Computed values

- K2MnV4O12 in P21/c: r2SCAN+U elastic constant (C46) -6.1 GPa
- Ba2ZnSb2 in Ibam: r2SCAN+rVV10 elastic constant (C11) 71.2 GPa, elastic constant (C12) 19.4 GPa, elastic constant (C13) 18.4 GPa, elastic constant (C22) 77.9 GPa, elastic constant (C23) 13.4 GPa, elastic constant (C33) 77.3 GPa
- La4FeGa3O12 in P-1: r2SCAN+U elastic constant (C24) -6.8 GPa, elastic constant (C25) 1.2 GPa, elastic constant (C26) -1.3 GPa, elastic constant (C34) -3.4 GPa, elastic constant (C35) -2.1 GPa, elastic constant (C36) -0.1 GPa
- Sc2Fe2GeSiC in Cm: DFT-r2SCAN elastic constant (C11) 238 GPa, elastic constant (C12) 97.8 GPa, elastic constant (C13) 48.2 GPa, elastic constant (C22) 185 GPa, elastic constant (C23) 106 GPa, elastic constant (C33) 206 GPa
- TaTeSe in P21/m: r2SCAN+rVV10 elastic constant (C46) -6.0 GPa
- Ti2FePtSb2 in I-42d: DFT-r2SCAN elastic constant (C11) 249 GPa, elastic constant (C12) 113 GPa, elastic constant (C13) 104 GPa, elastic constant (C33) 250 GPa, elastic constant (C44) 70.0 GPa, elastic constant (C66) 61.2 GPa
- kieserite (MgSO4·H2O): DFT-r2SCAN elastic constant (C11) 144 GPa, elastic constant (C12) 65.5 GPa, elastic constant (C13) 31.2 GPa, elastic constant (C22) 89.1 GPa, elastic constant (C23) 26.8 GPa, elastic constant (C33) 83.8 GPa
- Cr2PdPt6 in C2/m: DFT-r2SCAN elastic constant (C46) -2.3 GPa
- LiGeTe2 in P-1: r2SCAN+rVV10 elastic constant (C45) 1.0 GPa, elastic constant (C46) -1.8 GPa, elastic constant (C56) -1.6 GPa
- Y4Ni3Pt in Pmm2: DFT-r2SCAN elastic constant (C44) 40.9 GPa, elastic constant (C55) 32.8 GPa, elastic constant (C66) 27.0 GPa
- orthorhombic SrPbO3 in Pnma: DFT-r2SCAN elastic constant (C11) 201 GPa, elastic constant (C12) 79.9 GPa, elastic constant (C13) 97.3 GPa, elastic constant (C22) 203 GPa, elastic constant (C23) 85.1 GPa, elastic constant (C33) 188 GPa
- HfVMo in Imma: DFT-r2SCAN elastic constant (C44) 60.7 GPa, elastic constant (C55) 46.3 GPa, elastic constant (C66) 47.6 GPa